Computed values

formula	symmetry	theory	remark	highest-frequency Γ mode without LO–TO splitting [1/cm]
HfWN2	P-6m2	PET-OMat-S (machine-learned potential)	without LO-TO splitting	546
InGa2Sb3	P3m1	GGA-PBEsol	without LO-TO splitting	212